Q: What does DD-PBE0 on HSE06 geometries give for a substitutional carbon impurity at the oxygen site in ZnO (charge 0, spin 1, about C1 symmetry, nucleus: Zn with 3 O at 1.96 to 1.98 Å and 1 C at 2.05 Å, 2.05 Å from the atom with the most spin)?
A: The ⁶⁷Zn quadrupolar coupling constant CQ is -9.37 MHz and the net unpaired spin inside the atomic Voronoi polyhedron is 0.096 electrons.

Task: estimate the r²SCAN result for an additional silver atom in the amorphous Ru50Ta50 matrix (inserted into the largest voids, then relaxed, average over sites) (remark: a learned potential made the glass).
Answer: QB(Ag) at the TS of the lowest-Ea hop -0.59 e, Bader atomic volume of Ag at the saddle point of the lowest-barrier jump 17.4 Å^3, μ(Ag) at the saddle point, lowest-barrier hop 0.0 μ_B and nearest-neighbor distance of Ag at the saddle point of the lowest-barrier hop 2.54 Å

Q: What does CCSD(T)//ωB97X-D3(BJ) give for gaseous ZnF2 (name: zinc difluoride)?
A: The VIE is 13.98 eV.

Task: estimate the r2SCAN on r2SCAN+rVV10 geometries result for Si-for-Hf substitution at the (100)-plane 180° ferroelectric domain wall in o-phase (Pca2_1) Hf0.5Zr0.5O2 (with the tetragonal pattern reversed and the polar layers in register, cations ordered in planes that alternate along c, charge 0, defect at (0, 0, 0) of the non-polar parent's cell, one defect per 51 Å² of wall) (remark: not checked against measurements; the defect partly reverses its neighbours).
Answer: energy difference between the two domains (absolute value) 0.018 eV

Q: What does HSE give for an O vacancy with added 2 H near the interface of amorphous HfO2 on amorphous InGa3Zn2O8 (6.3 Å into the amorphous InGa3Zn2O8 from interface 1) (remark: one site in one model; a nearby site is lower; a lower state of another sort isn't counted; a lower structure may be missing; the passivant doesn't stay bonded at the defect; the defect moves or rebonds away from this site; includes a wider rearrangement of the stack; not checked against measurements)?
A: The binding energy of 2 H atoms relative to separate interstitials 4.9 Å into amorphous InGa3Zn2O8 (positive if bound), Fermi level at the amorphous InGa3Zn2O8 valence-band edge is -0.36 eV and the binding energy (positive if bound) relative to 2 separate atoms of interstitial H 4.9 Å into the amorphous InGa3Zn2O8, Fermi level at mid-gap of amorphous InGa3Zn2O8 is -0.36 eV.

Task: estimate the r²SCAN result for wurtzite-structure Al0.75Sc0.25N containing 2.08 at.% calcium and 2.08 at.% zirconium relative to total cations (cell and ions relaxed to zero stress, one Al34Sc12ZrCaN48 SQS cell, single ferroelectric domain) (remark: not checked against measurements).
Answer: elastic stiffness coefficient c11 (Voigt notation) 315 GPa, elastic stiffness coefficient c12 (Voigt notation) 143 GPa, elastic stiffness coefficient c13 (Voigt notation) 126 GPa, elastic stiffness coefficient c33 (Voigt notation) 243 GPa and elastic stiffness coefficient c44 (Voigt notation) 100 GPa

Task: estimate the r²SCAN result for wurtzite-structure GaN containing 8.33 at.% lithium and 16.7 at.% silicon relative to total cations (cell and ions relaxed to zero stress, one Ga36Si8Li4N48 SQS cell, single ferroelectric domain) (remark: not checked against measurements).
Answer: elastic stiffness coefficient c11 (Voigt notation) 344 GPa, elastic stiffness coefficient c12 (Voigt notation) 120 GPa, elastic stiffness coefficient c13 (Voigt notation) 88 GPa, elastic stiffness coefficient c33 (Voigt notation) 380 GPa and elastic stiffness coefficient c44 (Voigt notation) 97 GPa

Task: estimate the rev-vdW-DF2 result for CHCHCHC/NbSi2(10-12) (Si-terminated) (remark: this method missed its lab check).
Answer: formation energy relative to CH4(g) and H2(g) 3.68 eV

Q: What does r2SCAN+rVV10 give for an unsupported 12-cation-layer slab model of the (10-10) surface of α-Al2O3 (corundum, R-3c) (indexed with a = 4.8 Å, b = 4.8 Å, c = 13.0 Å, coverage of 6 H2O per 62 Å² on each surface) (remark: not checked against measurements)?
A: The distance between cation planes 1 and 2, counting inward from the surface (average of top and bottom faces) is 1.404 Å, the distance between cation planes 2 and 3, counting inward from the surface (average of top and bottom faces) is 1.353 Å, the distance between cation planes 3 and 4, counting inward from the surface (average of top and bottom faces) is 1.380 Å, the distance between cation planes 4 and 5, counting inward from the surface (average of top and bottom faces) is 1.367 Å, the distance between cation planes 5 and 6, counting inward from the surface (average of top and bottom faces) is 1.375 Å and the distance between cation planes 6 and 7, counting inward from the surface (average of top and bottom faces) is 1.368 Å.

Task: estimate the rev-vdW-DF2 result for CH3CH(CH3)C(CH3)CH3 adsorbed on Ru(10-11).
Answer: minimum adsorbate–surface C–Ru distance 2.18 Å, minimum adsorbate–surface H–Ru distance 1.79 Å, longest C–C bond in the adsorbed species 1.53 Å and C–H bond distance in the adsorbate 1.29 Å

Q: What does ωB97M-V//ωB97X-D3(BJ) give for the gas-phase dissociation tBuBr⁻ (in loosely held pieces) → tBu⁻ + Br (parent molecule: tert-butyl bromide) (remark: not checked against measurements)?
A: The E_diss at 0 K is 3.65 eV.

Q: What does r2SCAN ΔSCF give for a Ga atom (with a share of the trapped electrons; neighbours O at 1.87, 1.91 and 1.97 Å; nearest metal Ga at 2.43 Å; 1.85 Å from the defect) at an O vacancy holding one H (charge -1; as H on metal; the missing O was bonded to 3 Ga; nearest metals Ga at 1.6 Å, Ga at 1.8 Å, Ga at 2.1 Å, Ga at 3.4 Å and Ga at 3.4 Å) in amorphous Ga-Zn oxide (Ga:Zn = 5:1) (remark: not checked against measurements; a learned potential made the glass; metals trap two of the electrons, and in HSE06 such forms are almost never as stable as charge +1; without the cell's charged background, about 0.2 eV higher per unit of positive charge)?
A: The gallium 2p core-level binding energy minus its mean value in the film without defects is -0.59 eV.

Task: estimate the PBE0-D3(BJ)/SMD//B3LYP-D4 result for H3PO4-induced splitting of B(OH)2-NHSiH3 (SiBN model cluster) at its B–N bond under aqueous conditions (associative attack at 1 molar etchant, with 3 more water molecules included explicitly) (remark: this method missed its lab check; the change with temperature is unreliable).
Answer: log10 of the reaction rate per bond in 1/s from the Eyring equation at 80 °C with 1 M etchant 3.8 and log10 of the reaction rate per bond in 1/s from the Eyring equation at 160 °C with 1 M etchant 3.7

Q: What does r2SCAN+rVV10 give for hexagonal wurtzite Al0.67Sc0.33N having Ca on 18.8% of its cation sites and compensating vacancies on 6.25% of its N sites (relaxed lattice parameters and positions (zero stress), one Al23Sc16Ca9N45 SQS, no configurational averaging)?
A: The volume/cation is 24.81 Å^3, the c/a is 1.401 and the mean wurtzite internal parameter u is 0.4542.

Q: What does ωB97X-D3(BJ) give for gaseous Mn(MeCp)(CO)3⁺ (doublet, cation of: tricarbonyl(methylcyclopentadienyl)manganese)?
A: The lowest Hirshfeld ligand spin population ρs(CO) is -0.01 and the maximum net Hirshfeld spin population (α − β) on one metal-bound CO is 0.04.

Q: What does r2SCAN on HSE06 geometries give for a vacancy of O in alpha-quartz SiO2 (space group P3221) (charge -1, spin 1/2, about C1 symmetry, nucleus: O with 2 Si at 1.61 Å, 3.88 Å from the atom with the most spin) (remark: a lower, rearranged state exists; in a test radical the isotropic part was over 25% off the all-electron value)?
A: The ¹⁷O Fermi contact term is -6.41 MHz and the ¹⁷O anisotropic hfi parameter (A∥ − a)/2 is -0.50 MHz.

Task: estimate the HSE06 on r2SCAN geometries result for an O atom (of a hydroxyl; neighbours In at 2.13 Å (which has 6 O), In at 2.42 Å (5 O), In at 2.50 Å (6 O), In at 2.62 Å (5 O); H at 1.014 Å; 1.01 Å from the defect) at interstitial H (charge -1; as a hydroxyl; nearest metals In at 2.5 Å, In at 2.6 Å, In at 2.6 Å, In at 2.7 Å and In at 3.0 Å) in amorphous In-Zn oxide (In:Zn = 5:1) (remark: such values missed their lab check; a learned potential made the glass; it may ionize in a larger cell; metals trap two of the electrons, and in HSE06 such forms are almost never as stable as charge +1; includes a lasting rearrangement of the glass).
Answer: ¹⁷O NMR quadrupolar coupling parameter C_Q -3.97 MHz and asymmetry ηQ of the quadrupole coupling tensor 0.19

Task: estimate the scalar-relativistic r2SCAN result for an isolated pair of neutral Fe and Tc atoms (lowest electronic state found).
Answer: HOMO energy at 2 Å -4.44 eV

Q: What does transition-state theory on ωB97M-V//r2SCAN+rVV10 give for the reaction O-H* + MoO2Cl2 → O-MoO2Cl* + HCl at a full inhibitor layer of acetylacetone (enol) (bound by Hacac + OH* → C5H7O2* + H2O; 3.3 per nm²), less one molecule per cell, on a-HfO2 (6.7 OH/nm²) (at a gas pressure of 10 Pa, in a 1.19 nm² simulation cell) (remark: not checked against measurements; from a constrained structure, not a true saddle; one patch of a glass that a learned potential made; the products lie above the transition state; with estimated vibrations)?
A: The Arrhenius activation energy of the reaction from the adsorbed state at 400 °C is 0.56 eV, the log10 of the forward rate constant from the adsorbed state (s⁻¹) at 400 °C is 9.0 and the log10 of the reactive sticking coefficient at 400 °C is -0.1.

Task: estimate the rev-vdW-DF2 result for the reaction NiCp2* + H* → Ni(Cp)* + CpH* on Si-terminated NiSi2(111) (remark: this method puts whole depositions too far uphill).
Answer: reaction energy with each species adsorbed separately -2.23 eV

Q: What does RPBE//PBE0-D3(BJ) give for the gas-phase reaction Al(CH3CH(CH2)CH3)2(Me-amd) → Al(CH3CH(CH2)CH2)(Me-amd) + CH3CH(CH3)CH3 (Me-amd: N,N'-dimethylacetamidinate) (remark: not checked against measurements)?
A: The enthalpy of reaction at 298 K is 41.8 kJ/mol.

Q: What does ωB97M-V//ωB97X-D3(BJ) give for gaseous InF(OH)2 (name: fluorodihydroxoindium)?
A: The change in cation energy upon geometry optimization from the neutral structure is -1.08 eV and the ΔE for anion relaxation from the neutral equilibrium structure is -0.99 eV.

Task: estimate the optB88-vdW//r2SCAN+rVV10 result for the reaction Ru(dmpd)2 → C14H21Ru* + H* (by C-H scission, on the surface's metal atoms; Ru(dmpd)2 = bis(2,4-dimethylpentadienyl)ruthenium) on bare cubic TaN(100), distorted (supercell area of 1.54 nm²) (remark: not checked against measurements; its electronic state is in doubt; other bonds change too; the ideal slab's distortion is peculiar to this cell).
Answer: ΔE, separated reactants → adsorbed products -4.91 eV

Q: What does r2SCAN+rVV10 give for the etch step HBr(g) → Br (on 3 Co) + H (on 3 Co) (HBr breaking its H-Br bond) on clean (0001) surface of cobalt (cell area 0.84 nm²) (remark: not checked against measurements; no saddle was found)?
A: The Ea from the initial state of the path is 0.00 eV.